Computed values

At the GAM level, Fe2Co3Pt intermetallic (#99) shows a formation energy of -0.05 eV per atom.